DFT results

[r²SCAN] LaIr3Si2 (P6/mmm) (remark: doubtful): density of states N(E) averaged over approximately EF ± 0.2 eV = 0.291 states/eV per atom